## LaPd2Ga intermetallic in R-3m, No. 166
r2SCAN+SOC results
mean density of states in a window of roughly ±0.2 eV centred on E_F: 0.518 states/eV per atom
Fermi velocity averaged over the Fermi surface: 5.397 10⁵ m/s

## ZrCoSi in Pnma, (010) surface, 7.6 Å film
DFT (PBEsol) results
mean density of states in a window of roughly ±0.2 eV centred on E_F: 0.912 states/eV per atom

## W8Ge2GaSi13 in I4mm, No. 107, dopants on nearby sites
optB88-vdW results
remark: doubtful: it includes the strain energy of another functional's geometry
pair interaction energy E_int (negative values indicate attraction): 0.139 eV

## BiSeBr in P3m1, sheet, 4 layers
HSE06+D3 results
nearest-neighbor distance averaged over all atoms: 2.905 Å
distance between the outermost atomic planes: 23.13 Å
average interlayer spacing: 6.569 Å